DFT results

| Compound | System | Theory | Remark | Transition-state destabilization relative to the clean surface, both energies referenced to the gas (positive = less stable) [eV] |
|---|---|---|---|---|
| the reaction cyclo[C(CC)CHCHCHCH]* → CHCHCHCHCCC* on Mo(110) precovered with 10.7 O per nm² | 1.12 nm² cell | optB88-vdW//rev-vdW-DF2 | the same calculation in rev-vdW-DF2 missed its lab check on clean surfaces' barriers; the layer has a lower arrangement that the search missed; the barrier may be far too high, as the path may not begin at the reactant's lowest pose; the layer rearranges into a higher form than its reference, and a lower one may exist | 2.89 |
| reaction Rh(Me-amd)(CO)2* → Rh(Me-amd)(CO)* + CO* on Rh(111) precovered with 10.2 Si per nm² | 1.57 nm² cell, Me-amd: N,N'-dimethylacetamidinate | rev-vdW-DF2 | this method missed its lab check on clean surfaces' barriers; the barrier may be too high, as the path starts above the reactants' lowest state; it binds differently on the clean surface | 0.85 |